DFT results

Crystal; Space group; Theory; Remark; Energy of mixing from PtNiCu2 and PtNiRu2 in the P4/mmm structure [meV/atom]
CuNiPtRu; Pmmm, #47; vdW-DF-cx; doubtful: the cell and its end members may not have kept one structure; 141.3